Simulation summary

Q: What does EAM (force field) give for tetra-auricupride (CuAu) (ε$_{biax}$ = +0.5% in the (001) plane) (remark: without LO-TO splitting)?
A: The top optical phonon is 214 cm-1.

Q: What does PET-OMAD-S (machine-learned potential) give for Tl$_3$AgNa$_4$ in No. 115 (remark: without LO-TO splitting)?
A: The top optical phonon is 187 cm-1.

Q: What does PBE give for TaGe in No. 216 (remark: without LO-TO splitting)?
A: The top optical phonon is 234 cm-1.

Task: estimate the PET-OMAD-S (machine-learned potential) result for WAlCN in No. 156 (remark: without LO-TO splitting).
Answer: top optical phonon 723 cm-1